According to PBEsol, monoclinic GeSiO₄ in P2₁ (under biaxial strain of -1.5% in the (001) plane) has a longest distance from Ge to its first shell of neighbours of 1.756 Å and a strain normal to the (001) plane of 0.176 %.
According to PBEsol, HfSn2GeO8 in Pmmm (-0.8% biaxial strain in the (100) plane) has a longest distance from Ge to its first shell of neighbours of 1.985 Å and a strain normal to the (100) plane of 0.561 %.
According to PBEsol, orthorhombic Ge₄Si in Imma (under biaxial strain of -2.25% in the (010) plane) has a longest distance from Ge to its first shell of neighbours of 2.438 Å and a strain normal to the (010) plane of 1.250 %.
At the PBEsol level, monoclinic Ge₇Si in C2/m (under biaxial strain of +1% in the (001) plane) shows a longest distance from Ge to its first shell of neighbours of 2.485 Å and a strain normal to the (001) plane of -0.460 %.
At the rev-vdW-DF2 level, monoclinic Sn₂Ge₂SSe₃ in Pm ([100] axis strained uniaxially by -2.4%) shows a longest distance from Ge to its first shell of neighbours of 2.663 Å and a mean transverse strain of 0.717 %.
According to PBEsol, orthorhombic HfGeW₂O₁₀ in Pmm2 (under biaxial strain of -1% in the (001) plane) has a longest distance from Ge to its first shell of neighbours of 1.940 Å and a strain normal to the (001) plane of 0.542 %.
According to PBEsol, GeSi3 in Pmn21 (+3% biaxial strain in the (010) plane) has a longest distance from Ge to its first shell of neighbours of 2.446 Å and a strain normal to the (010) plane of -1.268 %.
At the PBEsol level, monoclinic GeSi₂N₄ in Pm ([001] axis strained uniaxially by +0.8%) shows a longest distance from Ge to its first shell of neighbours of 1.841 Å and a mean transverse strain of -0.239 %.
According to PBEsol, FeGe2 in Fmmm has a longest distance from Ge to its first shell of neighbours of 3.115 Å.
According to r2SCAN, monoclinic W₃Ge₂Si₄ in Cm (under biaxial strain of +2.25% in the (001) plane) has a longest distance from Ge to its first shell of neighbours of 2.740 Å and a strain normal to the (001) plane of -1.000 %.
According to PBEsol, SnGeSi2O8 in Pmmm has a longest distance from Ge to its first shell of neighbours of 1.974 Å.
According to LDA, PtNi3Ge4 in Pmc21 (+4.5% uniaxial strain along [100]) has a longest distance from Ge to its first shell of neighbours of 2.989 Å and a mean transverse strain of -1.653 %.
At the PBEsol level, VW3Ge2Si6 in Cm (+1% biaxial strain in the (100) plane) shows a longest distance from Ge to its first shell of neighbours of 2.715 Å and a strain normal to the (100) plane of -0.387 %.
According to r2SCAN, monoclinic VTi₃Si₂Ge₂ in Pm (under biaxial strain of -1.2% in the (010) plane) has a longest distance from Ge to its first shell of neighbours of 2.898 Å and a strain normal to the (010) plane of 0.975 %.
According to PBE, monoclinic Ge₃Si₇ in Cm (under biaxial strain of -1% in the (100) plane) has a longest distance from Ge to its first shell of neighbours of 2.448 Å and a strain normal to the (100) plane of 0.508 %.
According to PBE, monoclinic PtPd₃SiGe₃ in Pm (under biaxial strain of -2% in the (001) plane) has a longest distance from Ge to its first shell of neighbours of 2.900 Å and a strain normal to the (001) plane of 2.228 %.